Computed values

We ran GW (G0W0 from PBE) on trigonal AsIn2P (P3m1) and found that its calculated band gap is 0.61 eV.
When Pb2ZrSnO6 (I4mm) (-0.5% biaxial strain in the (001) plane) is calculated with LDA, the calculated band gap is 2.32 eV.
When trigonal Cs2F6Nb (P-3m1) is calculated with GGA-PBEsol, the calculated band gap is 0.00 eV.
We ran GGA-PBEsol on GeSi3O8 (P3) (-1% biaxial strain in the (0001) plane) and found that its calculated band gap is 5.08 eV.